## SrPdZnSn2 (space group P4/nmm)
DFT (PBEsol) results
lowest optical-branch frequency at the BZ center (negative for an imaginary mode): 18.44 cm^-1

## Ag4Si (space group P-42_1c)
DFT (PBEsol) results
lowest optical-branch frequency at the BZ center (negative for an imaginary mode): 45.59 cm^-1

## VTi2Zr2N5 (space group I4mm)
DFT (PBEsol) results
lowest optical-branch frequency at the BZ center (negative for an imaginary mode): 115.0 cm^-1

## Ni8Co4Fe (space group C2/m)
DFT (PBEsol) results
lowest optical-branch frequency at the BZ center (negative for an imaginary mode): 104.0 cm^-1

## BiSn3Au3 (space group R-3)
DFT (PBEsol) results
lowest optical-branch frequency at the BZ center (negative for an imaginary mode): 19.61 cm^-1

## MoTa7 (space group I4/mmm)
EAM (force field) results
lowest optical-branch frequency at the BZ center (negative for an imaginary mode): 96.05 cm^-1

## Al2Zn3Mg2 (space group C2/m)
DFT (PBEsol) results
lowest optical-branch frequency at the BZ center (negative for an imaginary mode): 56.49 cm^-1

## CuSiAsS (space group R3m)
PET-OMAD-S (machine-learned potential) results
lowest optical-branch frequency at the BZ center (negative for an imaginary mode): 66.01 cm^-1